Computed values

We ran ωB97M-V//r²SCAN+rVV10 with a CCSD(T) cluster correction on the ligand transfer O* + SOF2 → O-SOF* + F*, which hands F to a top Si atom (originally bonded to 4 O) on amorphous SiO$_{2}$ with a free OH coverage of 1.4 per nm² (periodic surface cell, 1.45 nm² in area) (remark: not checked against measurements; one patch of a glass that a learned potential made; the site is in a strained three-membered ring; the surface is metastable, as it has a lower form) and found that its intrinsic barrier from the adsorbed state is 1.56 eV, its transition-state energy relative to the separated reactants is 1.08 eV, its reverse activation barrier, E$_{a}$,rev is 3.03 eV and its overall barrier (largest rise from any state to a later one) is 1.56 eV. When the reaction O-H* + Ti(NMe2)4 → O-Ti(NMe2)3* + HNMe2 (first ligand exchange) on 2×1-reconstructed silicon (100) surface with each dimer capped by one OH and one H, every OH at the same end along the row (simulation box cross-sectional area: 1.18 nm2) is calculated with r²SCAN+rVV10 (remark: this method missed its lab check on barriers), the barrier height ΔE‡ referenced to the adsorbed reactant state is 0.00 eV, the transition-state energy relative to the separated reactants is -1.01 eV, the activation barrier for the reverse reaction, starting from the adsorbed products is 1.08 eV and the overall energy barrier including desorption (largest rise from any state to a subsequent one) is 0.66 eV.